## a regular Si-Si bond near the interface of SiO2 on Si(001) under 1.5% biaxial compression, 1.6 Å into the Si from interface 1, at a site bonded to 1 O + 3 Si, Fermi level at the VBM of Si
HISS results
remark: one site in one model; not checked against measurements
E_f(0) vs. as-built neutral site: 0.00 eV